Calculated properties

## SbAs₅S₃Se₆ in Cm, +3% strain along [100], no Poisson relaxation
PET-OMAD-S+D3(BJ) (machine-learned potential) results
ΔE vs. the undeformed cell: 5.737 meV atom⁻¹
uniaxial stress σ (positive in tension): 2.839 GPa

## V₂Fe₂Co₃ in R3m
SevenNet-0 (machine-learned potential) results
remark: without LO-TO splitting
ω_max(Γ): 351 cm-1

## PdPt3In4 in Im-3m, -0.75% uniaxial strain along [110]
r²SCAN+SOC results
mean density of states in a window of roughly ±0.2 eV centred on EF: 0.320 states/eV per atom

## CaLa₂GeO₆ in R3̄
DFT-PBEsol results
directional harmonic mean hole mass ⟨1/mh*⟩⁻¹: 1.356 m_e
isotropic shear modulus μ (Hill approximation): 51.26 GPa
Hill-averaged Young's modulus: 136.3 GPa
elastic constant C11: 235.3 GPa
elastic constant C12: 96.68 GPa

## VPd₃ in P6₃/mmc
SevenNet-0 (machine-learned potential) results
remark: without LO-TO splitting
ω_max(Γ): 210 cm-1

## LaYAg₃Zn in Cm
SevenNet-l3i5 (machine-learned potential) results
formation energy per atom: -0.33 eV/atom

## Fe₅Ir in Cmmm
DFT-r2SCAN results
mean density of states in a window of roughly ±0.2 eV centred on EF: 0.521 states/eV per atom
spin polarization near the Fermi level: -43.10 %
largest local magnetic moment (spin contribution): 2.850 Bohr magnetons

## LaIrCoO6 in P312, at 4 GPa
optB88-vdW results
computed band gap: 0.00 eV